{"formula": "4H hexagonal silver", "case": "As at a substitutional site (AsAg) (site 2 of 2), 1 out of 36", "xc": "GAM", "density of states N(E) averaged over approximately EF ± 0.4 eV [states/eV per atom]": 0.276}
{"formula": "La2Cu4Ga3Sn", "sg": "C222", "case": "Zn substituting for Ga (5-fold site), 1 in 9", "xc": "HISS", "density of states N(E) averaged over approximately EF ± 0.4 eV [states/eV per atom]": 0.415}